Computed values

TM run on ZrNiSi [Imm2] finished: N(E) within ~0.4 eV of EF = 0.580 states/eV per atom
r2SCAN+D3(BJ) run on In3Sn [P4/mmm] (remark: doubtful) finished: N(E) within ~0.4 eV of EF = 0.455 states/eV per atom
OFR2 run on V3Al [Pm-3n] finished: N(E) within ~0.4 eV of EF = 1.378 states/eV per atom, degree of spin polarisation around EF = -7.13 %, largest local spin magnetic moment μ_spin = 0.368 μB
HSE run on α-Pt2Si, Pb-for-Pt substitution (PbPt), 1 in 16 finished: N(E) within ~0.4 eV of EF = 0.251 states/eV per atom
GGA-PBEsol run on Cr12IrRh3 [Fm-3] finished: N(E) within ~0.4 eV of EF = 1.401 states/eV per atom, excess enthalpy over a mechanical mixture of Pm-3n Cr3Ir and Pm-3n Cr3Rh = -0.593 meV atom⁻¹
r2SCAN+SOC run on beta-ZrSi [Cmcm], Ge substituting for Si, 1 in 12 finished: N(E) within ~0.4 eV of EF = 0.320 states/eV per atom
GGA-PBEsol run on Y3Sb2S [P-3m1], Sn-for-Sb substitution (SnSb), 1 in 8 finished: N(E) within ~0.4 eV of EF = 0.308 states/eV per atom
HSE run on La6RuIr2Rh [R3], neutral Ru-on-Ir antisite (next to 6 La and 1 Ru), 30-atom cell finished: N(E) within ~0.4 eV of EF = 0.452 states/eV per atom